Computed values

compound; space group; case; method; remark; result; lab value
KCaI2Br; No. 1; +3% equibiaxial strain in (001), other strain components zero; HSE06; -; calculated band gap 4.91 eV; -
La6ZnGaIn4; No. 139; -; PBEsol; -; volume 28.1 Å³/atom; -
La4SnSe3; I4/mmm; +1.6% uniaxial strain along [100]; r2SCAN; -; "lattice constant c 12.47 Å; density 6.131 g/cm³; mean distance to the nearest neighbour 3.101 Å; shortest distance from Se to its first shell of neighbours 3.073 Å; longest distance from Se to its first shell of neighbours 3.174 Å; mean transverse strain -0.164 %"; -
CuAu-ordered Ga0.5Al0.5As; -; under biaxial strain of -2.25% in the (100) plane; PBEsol; -; "lowest optical phonon at the zone centre (negative if imaginary) 75.15 cm⁻¹; mean lattice thermal conductivity at 300 K 35.16 W/(m K); lattice thermal conductivity across the c axis at 300 K 37.01 W/(m K); lattice thermal conductivity along the c axis at 300 K 31.47 W/(m K); mean lattice thermal conductivity at 300 K with a single isotope of each element 35.61 W/(m K)"; unstrained Ga0.5Al0.5As (alloy, F-43m): thermal conductivity 11 W/(m K) (alloy)
RbNa2Sc3Se6; No. 8; -; HSE06; -; calculated smallest direct gap 2.941 eV; -
AlNiCu; No. 99; -; HSE06; -; formation energy -0.22 eV/atom; -
ScRhPtSn; No. 119; -; PBEsol; -; volume 16.5 Å³/atom; -
CaPd2PSi; No. 107; -; MACE-MPA-0 (machine-learned potential); -; "elastic constant C44 45.12 GPa; Poisson's ratio (Hill average) 0.328; longitudinal speed of sound in a polycrystal 5.005 km/s; transverse speed of sound in a polycrystal 2.532 km/s; elastic Debye temperature 326.7 K"; -
ordered Cd0.25Hg0.25Zn0.5Se; No. 111; -; PET-OMAD-S (machine-learned potential); -; bulk modulus 56 GPa; -
Ba2Ga3Sn; No. 25; -; PBEsol; -; bulk modulus 42 GPa; -
Ag2CuAl; No. 99; -; PET-MAD-S 1.6 (machine-learned potential); doubtful: it relaxed to a cell whose proportions differ from the given one's by over 8%; lowest optical phonon at the zone centre (negative if imaginary) 95.00 cm⁻¹; -
vanadium disulfide; No. 160; uniaxially strained by -3.6% along [1-100]; rVV10; -; "density of states within about 0.2 eV of the Fermi level 0.445 states/eV per atom; mean Fermi velocity 1.741 10⁵ m/s; spin polarisation near the Fermi level -47.74 %; largest spin moment on one atom 0.759 μB; energy relative to the unstrained cell 10.82 meV/atom; uniaxial stress, positive in tension -5.502 GPa"; -
ScInSe2; R-3m; -; PBEsol; doubtful: it relaxed to a cell whose proportions differ from the given one's by over 8%; volume 24.2 Å³/atom; -
YZnAsS; No. 166; -; HSE06+D3(BJ); -; volume 20.9 Å³/atom; -
chromium diarsenide; No. 194; -; PBEsol; -; "shear modulus (Hill average) 47.85 GPa; Young's modulus (Hill average) 125.4 GPa; elastic constant C11 137.1 GPa; elastic constant C12 86.01 GPa; elastic constant C13 68.59 GPa; elastic constant C33 320.9 GPa"; -
Ti3RuCd2; No. 123; -; r2SCAN; doubtful: the cells may be in different spin or electronic states, so their differences needn't come from the stated change; density of states within about 0.2 eV of the Fermi level 0.664 states/eV per atom; -